Computed values

[r2SCAN on HSE06 geometries] C in Fd-3m, N on C's site next to interstitial H, charge +1, spin 1/2, about C3v symmetry, nucleus: C with 4 C at 1.48 to 1.55 Å, 1.48 Å from the atom with the most spin, mean of 3 alike (remark: in a test radical the isotropic part was over 25% off the all-electron value): carbon-13 contact hyperfine coupling = -17.8 MHz, axial component b of the carbon-13 hyperfine tensor (A∥ = a + 2b) = 2.33 MHz
[DFT-HSE06] 2H-AlN, C-on-N substitution paired with a N monovacancy (C_N–V_N), charge +3, spin 1/2, about Cs symmetry, nucleus: C with 4 Al at 1.89 to 2.08 Å, part of the defect and with the most spin: carbon-13 contact hyperfine coupling = 24.5 MHz, axial component b of the carbon-13 hyperfine tensor (A∥ = a + 2b) = 55.5 MHz, Voronoi atomic spin population ρ = 0.640 electrons, atomic s spin population ρs (PAW sphere) = 0.015 electrons, spin-up minus spin-down p occupation in the atom's PAW sphere = 0.324 electrons
[DD-PBE0 on HSE06 geometries] 3C-SiC in #216, interstitial N atom (N_i), 3C polytype, charge 0, spin 1/2, about C2v symmetry, nucleus: C with 1 N at 1.38 Å and 2 Si at 1.79 Å, with the most spin: carbon-13 contact hyperfine coupling = 60.8 MHz, axial component b of the carbon-13 hyperfine tensor (A∥ = a + 2b) = 65.4 MHz, Voronoi atomic spin population ρ = 0.661 electrons
[DD-PBE0 on HSE06 geometries] α-quartz SiO2 in #154, C-on-Si substitution paired with an interstitial Cu atom (C_Si–Cu_i), charge 0, spin 1/2, about C2 symmetry, nucleus: C with 2 O at 1.28 Å and 1 Cu at 1.91 Å, part of the defect, 1.91 Å from the atom with the most spin: carbon-13 contact hyperfine coupling = 290 MHz, axial component b of the carbon-13 hyperfine tensor (A∥ = a + 2b) = 12.7 MHz, Voronoi atomic spin population ρ = 0.128 electrons